First-principles data

## CuGaCr4Se8 in F-43m, no. 216, at 300 K
r²SCAN results
frequency below which phonons contribute 50% of κ_L in 100 nm grains: 63 cm^-1
frequency below which phonons contribute 90% of κ_L in 100 nm grains: 127 cm^-1

## RbNd2CuS4 in Cmcm, no. 63, at 300 K
r²SCAN results
frequency below which phonons contribute 50% of κ_L in 100 nm grains: 51 cm^-1
frequency below which phonons contribute 90% of κ_L in 100 nm grains: 110 cm^-1

## Al3Te3I in Pnma, no. 62, at 300 K
r2SCAN+rVV10 results
frequency below which phonons contribute 50% of κ_L in 100 nm grains: 54 cm^-1
frequency below which phonons contribute 90% of κ_L in 100 nm grains: 98 cm^-1

## SrCa4Te5 in I4/mmm, no. 139, at 600 K
r2SCAN+rVV10 results
frequency below which phonons contribute 50% of κ_L in 100 nm grains: 61 cm^-1
frequency below which phonons contribute 90% of κ_L in 100 nm grains: 100 cm^-1

## SrZnO2 in R-3m, no. 166, at 600 K
r²SCAN results
frequency below which phonons contribute 50% of κ_L in 100 nm grains: 65 cm^-1
frequency below which phonons contribute 90% of κ_L in 100 nm grains: 155 cm^-1

## CdZnSe2 in Pmn21, no. 31, at 300 K
r2SCAN+rVV10 results
frequency below which phonons contribute 50% of κ_L in 100 nm grains: 48 cm^-1
frequency below which phonons contribute 90% of κ_L in 100 nm grains: 109 cm^-1

## Ag2BeSnSe4 in I-4, at 300 K
r2SCAN+rVV10 results
frequency below which phonons contribute 50% of κ_L in 100 nm grains: 36 cm^-1
frequency below which phonons contribute 90% of κ_L in 100 nm grains: 87 cm^-1

## Mg2FeAsO6 in R3, at 600 K
r2SCAN+U results
frequency below which phonons contribute 50% of κ_L in 100 nm grains: 116 cm^-1
frequency below which phonons contribute 90% of κ_L in 100 nm grains: 255 cm^-1

## ScGaTeO6 in P-31c, no. 163, at 300 K
r²SCAN results
frequency below which phonons contribute 50% of κ_L in 100 nm grains: 105 cm^-1
frequency below which phonons contribute 90% of κ_L in 100 nm grains: 272 cm^-1

## GaCrV3Se8 in R3m, at 600 K
r²SCAN results
frequency below which phonons contribute 50% of κ_L in 100 nm grains: 50 cm^-1
frequency below which phonons contribute 90% of κ_L in 100 nm grains: 90 cm^-1

## LiH2AsO4 in Pna21, no. 33, at 300 K
r²SCAN results
frequency below which phonons contribute 50% of κ_L in 100 nm grains: 43 cm^-1
frequency below which phonons contribute 90% of κ_L in 100 nm grains: 296 cm^-1

## La2ZnPdO6 in P21/c, at 600 K
r²SCAN results
frequency below which phonons contribute 50% of κ_L in 100 nm grains: 63 cm^-1
frequency below which phonons contribute 90% of κ_L in 100 nm grains: 226 cm^-1

## jervisite (NaScSi2O6), at 600 K
r²SCAN results
frequency below which phonons contribute 50% of κ_L in 100 nm grains: 138 cm^-1
frequency below which phonons contribute 90% of κ_L in 100 nm grains: 577 cm^-1

## LaSbO4 in C2/c, no. 15, at 300 K
r²SCAN results
frequency below which phonons contribute 50% of κ_L in 100 nm grains: 82 cm^-1
frequency below which phonons contribute 90% of κ_L in 100 nm grains: 290 cm^-1

## La4FeGa3O12 in P-1, no. 2, at 300 K
r2SCAN+U results
frequency below which phonons contribute 50% of κ_L in 100 nm grains: 71 cm^-1
frequency below which phonons contribute 90% of κ_L in 100 nm grains: 338 cm^-1

## BaAl2P2 in P21/c, no. 14, at 600 K
r²SCAN results
frequency below which phonons contribute 50% of κ_L in 100 nm grains: 44 cm^-1
frequency below which phonons contribute 90% of κ_L in 100 nm grains: 178 cm^-1